{"formula": "Hf2 N2 Sb1", "sg": "Fddd, #70", "xc": "DFT-r2SCAN", "theoretical density [g/cm³]": 8.73, "formation energy with respect to competing phases [meV per atom]": 97, "cohesive energy of the solid [eV per atom]": 6.41, "Fermi-level density of states [per eV per atom]": 0.15}
{"formula": "As12 Sn10 Sr7", "sg": "P2/m, #10", "xc": "r2SCAN+rVV10", "G-modulus [GPa]": 33, "E-modulus [GPa]": 80}
{"formula": "MgO", "sg": "Fm-3m", "case": "interstitial Cu", "xc": "DFT-r2SCAN", "relaxation volume of one Cu interstitial [Å³]": 28.9, "net cell magnetic moment change ΔM for one added Cu atom [μ_B]": 0.00}
{"formula": "Se16 Sn1 Tc1 Ti2 Zr4", "sg": "C2/m, #12", "xc": "r2SCAN+rVV10", "volume [Å^3/atom]": 24.5}